Simulation summary

## Mg2CdO3 [P-3m1, no. 164], lithium replacing magnesium
r²SCAN with HSE06 band edges results
remark: further charges may be stable
number of unpaired electrons (q = 0): 1
number of unpaired electrons (q = -1): 0.00

## Rb2SrThS4 [P2/m, no. 10], lanthanum replacing strontium
r²SCAN+rVV10 with HSE06 band edges results
remark: further charges may be stable
number of unpaired electrons (q = +1): 0.00
number of unpaired electrons (q = 0): 1